With DFT-PBE, we obtain for Li2MnSnS4 (I-42m) a net spin moment of 0.62 μB/atom. Calculations on Fe3Co (Cmmm) (uniaxial [001] strain of +1.5%) with TPSS yield a net spin moment of 2.19 μB/atom. Experiment gives unstrained Fe3Co (phase not stated) a saturation moment per atom of 2.5 μB (approximate peak value of Fe-Co alloys near this composition). With PBE+U, we obtain for BaGdBr5 (C2/c) a net spin moment of 1.00 μB/atom. With WC, we obtain for Heusler Rh2MnSn (Fm-3m) a net spin moment of 1.18 μB/atom. As measured, Rh2MnSn (Fm-3m) has a saturation moment per atom of 0.775 μB (L21, spontaneous magnetisation at 4.2 or 5 K). With DFT (LDA), we obtain for WVSe4 (P-6m2) (-2.25% uniaxial strain along [1-100]) a net spin moment of 0.11 μB/atom. Calculations on Sr2AlFeO6 (P4/mmm) with HSEsol yield a net spin moment of 0.34 μB/atom. Calculations on DyNbS4 (I-4m2) with DFT-PBEsol yield a net spin moment of 0.84 μB/atom. Calculations on V3Mn3Sn2 (Pm) with SCAN (remark: doubtful) yield a net spin moment of 0.80 μB/atom. With DFT-PBEsol, we obtain for HfFe3 (R-3m) a net spin moment of 1.41 μB/atom. Calculations on D03 Fe3Ni (pressurized to 9 GPa) with DFT-PBEsol yield a net spin moment of 2.07 μB/atom. Calculations on PrMn2Ge2C (P4/mmm) with DFT-PBE yield a net spin moment of 0.65 μB/atom. Calculations on MoReTe4 (P-6m2) (at 2 GPa) with r2SCAN+rVV10 (remark: doubtful) yield a net spin moment of 0.17 μB/atom. With optB88-vdW, we obtain for WMo2ReS8 (P3m1) a net spin moment of 0.02 μB/atom. With DFT (LDA), we obtain for Mn2Pd3Ni3 (P4mm) a net spin moment of 1.10 μB/atom. Calculations on TiSiCSn (R3m) with r2SCAN+rVV10 yield a net spin moment of 0.08 μB/atom. Calculations on CuGa2O4 (copper(II) gallate) (Fd-3m) with DFT-PBE (remark: not the ground state) yield a net spin moment of 0.00 μB/atom. With DFT (r2SCAN), we obtain for MnPdOSe (Cm) a net spin moment of 0.00 μB/atom. Calculations on Fe2Co3Pd3 (P4mm) with DFT-PBEsol yield a net spin moment of 1.47 μB/atom. With revTPSS, we obtain for GeNi2O4 (Fd-3m) a net spin moment of 0.57 μB/atom. With DFT-PBEsol, we obtain for MnFePd3Ni3 (P4mm) (under biaxial strain of -0.5% in the (001) plane) a net spin moment of 1.21 μB/atom. Calculations on VW2MoS8 (P3m1) (pressurized to 1 GPa) with DFT-PBE yield a net spin moment of 0.06 μB/atom. Calculations on VS2 (vanadium disulfide) (P-3m1) (keeping the SnS2 lattice) with DFT-PBEsol yield a net spin moment of 0.35 μB/atom. With DFT-PBE, we obtain for CoPd2Ni (P4/mmm) (-1.5% biaxial strain in the (110) plane) a net spin moment of 0.83 μB/atom. With DFT-PBE, we obtain for NiAu (C2/m) (-3% biaxial strain in the (100) plane) a net spin moment of 0.24 μB/atom.